Calculated properties

We ran r2SCAN on Cl1 Nb16 (P4/mmm) (no spin) and found that its volume is 18.2 A^3/atom.
We ran r2SCAN+rVV10 on Pr3NbO4I6 (P63/m) and found that its volume is 27.7 A^3/atom.
We ran r2SCANh on ordered Ge<sub>0.3125</sub>Si<sub>0.6875</sub> (P1) and found that its volume is 20.8 A^3/atom.
When nickel orthotitanate (Fd-3m) is calculated with r2SCAN+U, the volume is 10.4 A^3/atom.
When Ca8Zr3RuO16 (C2/m) is calculated with r2SCAN, the volume is 13.0 A^3/atom.
When Ge2 Sc5 Se2 (Cmce) is calculated with r2SCAN+rVV10, the volume is 19.6 A^3/atom.
When ZrTaCN (P4/mmm) is calculated with r2SCAN, the volume is 11.6 A^3/atom.
When ordered Ge<sub>0.5</sub>Si<sub>0.5</sub>S<sub>2</sub> (I-4) is calculated with r2SCAN, the volume is 23.3 A^3/atom.
We ran r2SCAN on Pb1 Rh1 Sr1 (C2/m) and found that its volume is 27.0 A^3/atom.
When Hf3 O10 Sr4 (I4/mmm) is calculated with r2SCAN+rVV10, the volume is 14.4 A^3/atom.
When Cs3 Sc1 Se3 (C2/m) is calculated with r2SCAN, the volume is 42.5 A^3/atom.
When O4 Pb1 Ti1 (I4<sub>1</sub>md) is calculated with r2SCAN, the volume is 12.2 A^3/atom.
We ran HSE06 on Mg2 O8 Te3 (C2/c) and found that its volume is 14.8 A^3/atom.
When CuGa2AsSe2 (I-4m2) is calculated with r2SCAN+rVV10, the volume is 21.9 A^3/atom.
We ran r2SCAN on Fe3Ni4 (I4/mmm) and found that its volume is 11.1 A^3/atom.
When In2Ta2NbSe6 (R32) is calculated with r2SCAN+rVV10, the volume is 23.4 A^3/atom.